DFT results

Formula; Symmetry; System; Functional; Vacancy-induced change in total magnetic moment [μ_B]
InBi3Te6; #160; neutral Te vacancy; r2SCAN+rVV10; 0.00